| Formula | Symmetry | Case | Theory | Remark | Result |
|---|---|---|---|---|---|
| clean W(110) | - | (cyclopentadienyl)trimethoxohafnium adsorbed, A = 1.13 nm² per cell | r2SCAN+rVV10 | - | minimum Hf(molecule)–W(surface) distance 2.79 angstrom; minimum O(molecule)–W(surface) distance 2.05 angstrom; largest relative Hf–O bond length change (elongation) in the adsorbed molecule 14 %; q_Bader of the adsorbed molecule -0.52 e |
| the reaction CoCl2* + Si* → CoCl* + SiCl* on Co(0001) | - | - | harmonic transition-state theory on RPBE//rev-vdW-DF2 | the saddle is only one stage's, and another may be higher; DFT didn't follow the whole path | log₁₀(k1/s⁻¹), forward step, per site with θ = 1 for each adsorbed reactant, T = 200 °C 11.5; log₁₀(k1/s⁻¹), forward step, per site with θ = 1 for each adsorbed reactant, T = 300 °C 11.8; log₁₀(k1/s⁻¹), forward step, per site with θ = 1 for each adsorbed reactant, T = 400 °C 12.0; base-10 logarithm of the per-site reverse rate constant in s⁻¹ at 300 °C and unit coverages 6.9 |
| α-quartz SiO2(0001) with 9.7 F per nm² | - | etch step (*O)2SiF2 + HF(g) + HF(g) → (*O)SiF3 + *OH + HF(g) (HF breaking the Si-O back bond, with a second HF as the proton's relay), 1.44 nm² cell | transition-state theory on r2SCAN+rVV10 | this method missed its lab check on barriers | common logarithm of the rate coefficient in s⁻¹ for crossing the barrier from the adsorbed state at 25 °C -2.8; common logarithm of the rate coefficient in s⁻¹ for crossing the barrier from the adsorbed state at 250 °C 2.6; common logarithm of the rate coefficient in s⁻¹ for crossing the barrier from the adsorbed state at 600 °C 5.4 |
| pair of neutral Pd and Ir atoms in vacuum | - | zero of energy at infinitely separated atoms, lowest electronic state obtained | scalar-relativistic Hartree-Fock | not checked against measurements | V(r = 0.4 Å) 7942.0 eV; V(r = 0.45 Å) 5497.9 eV; V(r = 0.5 Å) 3908.0 eV; V(r = 0.6 Å) 2129.5 eV; V(r = 0.7 Å) 1222.2 eV; V(r = 0.8 Å) 710.7 eV |
| a-HfO2 with an OH site density of 6.7 sites/nm² | - | reaction C4H12NOSi* + H* → C4H13NOSi at a full inhibitor layer of bis(dimethylamino)dimethylsilane (bound by SiMe2(NMe2)2 + H* → SiC4H12N* + C2H7N; 1.7 per nm²), A = 1.19 nm² per cell | transition-state theory on ωB97M-V//r2SCAN+rVV10 | r2SCAN+rVV10 missed its lab check on layers' densities and losses; one patch of a glass that a learned potential made | forward activation energy from the Arrhenius equation at 250 °C 0.89 eV; log10 of the first-order rate constant of the forward reaction in s⁻¹ at 250 °C 2.7; log10 of the reverse rate constant in s⁻¹ at 250 °C 12.4; activation energy from the local Arrhenius slope for gaseous product desorption at 250 °C 1.71 eV; log10 of the first-order rate constant for desorption of the gaseous product in s⁻¹ at 250 °C 3.7 |
| CoSi (cobalt silicide) | P2_13, cubic | (110) surface, outer planes as cut: Co/Co/CoSi/Si at depths of 0.0/0.2/0.9/1.5 Å | RPBE//rev-vdW-DF2 | not checked against measurements | surface energy σ (at mid-range chemical potentials) 2.8 J/m2 |
| electron-induced loss of a singly charged iodine cation from gas-phase SiCl2I leaving neutral SiCl2 and 2 free electrons | - | - | B2GP-PLYP-D3(BJ)//ωB97X-D3(BJ) | not checked against measurements | thermochemical onset at 0 K 11.72 eV |
| Pt/h-BN (one Pt atom, pristine unsupported monolayer) | - | - | rev-vdW-DF2 on r2SCAN+rVV10 geometries | the same calculation in r2SCAN+rVV10 missed its lab check | binding energy at the global-minimum site with respect to the free atom, positive if bound 1.78 eV; transition-state energy for penetration relative to the free atom 3.72 eV |
| *SiHF3 → *SiF3 + *H on TaSi2(10-12) (Si-terminated) | - | - | RPBE//rev-vdW-DF2 | no saddle, as the path falls straight to the products | activation energy along the proposed path, from the adsorbed reactant 0.39 eV; maximum energy along the proposed reaction path, relative to the gas-phase reactant 0.46 eV |
| gas-phase dissociative ionization e⁻ + AlMe3(py) → AlMe2(py) + CH3⁺ + 2 e⁻ | - | py: pyridine | r2SCAN-D4//ωB97X-D3(BJ) | not checked against measurements | thermochemical onset at 0 K 12.97 eV |
| intermetallic NiAl | Pm-3m, cubic | B bound to the Al vacancy, B coordination: 8 Ni + 6 Al, vacancy E_f included, reference states: α-B (rhombohedral) and pure Al | r2SCAN+rVV10 on rescaled r2SCAN geometries | not checked against measurements | solution energy without ZPE correction 2.31 eV |
| initially bare Si(100), with buckled dimers (p(2×2)), then modified (added HF: 0.8 per nm²) | - | recoil ejection of F from the surface, kick along the outward normal to the F atom, which has 1 F-Si bond to the surface and is outermost, 1.18 nm² cell at 0 K, one trajectory after a recoil of 6.822 eV | r2SCAN molecular dynamics | - | E⊥(F) at t = 6.76 fs 5.25 eV; E⊥(F) at t = 14.83 fs 3.39 eV; E⊥(F) at t = 23.83 fs 2.18 eV; E⊥(F) at t = 35.83 fs 1.41 eV; E⊥(F) at t = 49.33 fs 1.05 eV |
| a-TiO2 with an OH site density of 4.1 sites/nm² | - | HfI4 adsorbed, A = 1.46 nm², P = 10 Pa | transition-state theory on ωB97M-V//r2SCAN+rVV10 | not checked against measurements; one patch of a glass that a learned potential made | log10 θ_mol,eq (fractional, non-reactive) at 250 °C 0.0 |
| a-InGaZnO4 (low density, 5.53 g/cc) | - | O atom (bonded to 3 In and 1 Zn; 3.03 Å from the defect) at an O vacancy (charge +2; the missing O was bonded to 3 In and 1 Ga; nearest metals Ga at 2.1 Å, In at 2.4 Å, In at 2.4 Å, In at 2.6 Å and In at 3.1 Å) | HSE06 on r2SCAN geometries | such values missed their lab check; a learned potential made the glass; the sign means little, as η is near 1 | NQCC C_Q for ¹⁷O 1.82 MHz |
| CCHC adsorbed on Rh(211) | - | - | rev-vdW-DF2 | - | minimum adsorbate–surface C–Rh distance 1.95 angstrom; longest C-C bond length in the adsorbate 1.46 angstrom; d(C–H) in the adsorbate 1.10 angstrom |
| hydroxylated m-ZrO2(-111) with 4.5 bridging OH/nm² | - | reaction O-H* + Ru(tmm)(CO)3 → O-Ru(CO)3(tmm·H)* (Ru(tmm)(CO)3 = tricarbonyl(trimethylenemethane)ruthenium) at a full inhibitor layer of acetic acid (bound by AcOH + OH* → C2H3O2* + H2O; 4.5 per nm²), less one molecule per cell,, A = 1.33 nm², P = 10 Pa | transition-state theory on optB88-vdW//r2SCAN+rVV10 | not checked against measurements; the product can fall back, so it assumes a further step that takes 1 s; with estimated vibrations | base-10 logarithm of the per-site net rate in s⁻¹ at 150 °C, assuming no competing reactions -13.4; base-10 logarithm of the per-site net rate in s⁻¹ at 250 °C, assuming no competing reactions -13.4; base-10 logarithm of the per-site net rate in s⁻¹ at 350 °C, assuming no competing reactions -13.4 |
| the reaction SiClF2* → SiF2* + Cl* on Si-terminated tetragonal MoSi2(112) | - | - | RPBE//rev-vdW-DF2 | the saddle has no imaginary mode on a rigid slab | energy barrier for the surface reaction from the adsorbed initial state 0.48 eV |
| gas-phase dissociative electron attachment e⁻ + WCl5(OMe2) → WCl4(OMe2) + Cl⁻ | - | - | ωB97M-V//ωB97X-D3(BJ) | not checked against measurements | thermochemical onset at 0 K -0.98 eV |
| intermetallic SrCu2Ga | R-3m, rhombohedral | - | RPBE | not checked against measurements | resistivity–mean free path product for transport along a, constant-λ approximation 9.05 ×10⁻¹⁶ Ω m²; c-axis ρ₀λ figure of merit in the constant-mean-free-path approximation 34.3 ×10⁻¹⁶ Ω m²; ρλ averaged over directions at constant λ 12.0 ×10⁻¹⁶ Ω m² |
| adatom of Se on free-standing monolayer WSe2 (2H) under 2% biaxial compression | - | - | rev-vdW-DF2 | not checked against measurements | binding energy of the free neutral atom to the sheet (positive if bound) 1.37 eV |
| gaseous IrF3(NH2) | - | name: amidotrifluoroiridium | ωB97X-D3(BJ) | - | widest F–Ir–N angle 180 deg |
| amorphous In-Zn oxide (In:Zn = 1:3) | - | Zn atom (bonded to 5 O; 3.99 Å from the defect) at interstitial H (charge -1; as H on metal; nearest metals Zn at 1.8 Å, Zn at 1.9 Å, In at 2.1 Å, Zn at 2.9 Å and Zn at 3.0 Å) | HSE06 on r2SCAN geometries | such values missed their lab check; a learned potential made the glass; usually not the lowest form at this charge | nuclear quadrupole coupling constant C_Q of ⁶⁷Zn -22.6 MHz |
| gaseous ZrClBr3 | - | name: tribromochlorozirconium | PBE0-D3(BJ)//ωB97X-D3(BJ) | - | ionization energy without geometry relaxation 10.49 eV |
| reaction AlH3(N(CH3)3)* → AlH3* + N(CH3)3* on Ir(111) precovered with 11.6 Al per nm² | - | in-plane cell area 1.03 nm² | RPBE//rev-vdW-DF2 | the surface itself rearranges; an adsorbed state may be short-lived; the barrier may be too high, as the path starts above the reactants' lowest state; the saddle has no imaginary mode on a rigid slab; the search may have missed a lower arrangement of the layer | energy barrier for the surface reaction from the adsorbed initial state 0.44 eV |